Calculated properties

We ran DD-PBE0 on HSE06 geometries on Cu on Ti's site in anatase TiO2 (I41/amd) (charge -2, spin 1/2, about C2v symmetry, nucleus: Ti with 6 O at 1.85 to 2.01 Å, 3.72 Å from the atom with the most spin, mean of 2 alike) (remark: hardly checked against measurements for such a metal) and found that its ⁴⁷Ti Fermi contact term a_iso is -0.81 MHz and its axial component of the ⁴⁷Ti hyperfine tensor, (A∥ − a_iso)/2 is -0.34 MHz.